Calculated properties

With PBE+D3(BJ), we obtain for CsK₂TeH (space group P4/mmm) (remark: doubtful: the cell and its end members may not have kept one structure) a mixing enthalpy with respect to Pm-3m K₃TeH and Pm-3m Cs₃TeH of 44.38 meV atom⁻¹.